Calculated properties

| crystal | space group | case | theory | remark | electronic density of states near the Fermi level (within about 0.2 eV) [states/eV per atom] |
|---|---|---|---|---|---|
| (112̄0) MnVC₂ surface | #187 | 8.0 Å thick | DFT (LDA) | doubtful | 0.609 |